Computed values

CV₂ (#164) by PBEsol+DMFT => largest lasting moment of a d shell in the paramagnet 0.095 μB, largest instantaneous moment of a d shell 1.770 μB, mass enhancement of the quasiparticles 1.209
Au2InSn (R3m) by DFT (PBEsol) => calculated band gap 0.00 eV
CaHgGe (#194) by DFT (PBEsol) => formation energy -0.51 eV per atom
AuAlSe₂ (#122), with the lattice vectors of AgAlSe₂ by DFT (PBEsol) => mean distance to the nearest neighbour 2.463 Å, mean distance from the Au site to its 4 nearest neighbours 2.592 Å